Computed values

Q: What does r²SCAN on r²SCAN+rVV10 geometries give for a surface Pt atom (bonded to 9 Pt, and to Mo of the adsorbate; level with the adsorbate-free surface's top heavy atom) beside the adsorbed product of the step MoO2Cl2 → MoO2Cl* + Cl* on bare Pt(111) (coverage 0.94 per nm²) (remark: the program warned about the relaxation's electronic state; the product may have lower forms)?
A: The Bader charge of Pt (ground state) is -0.07 e and the Bader charge of Pt (with the core hole, counting its charge) is 0.00 e.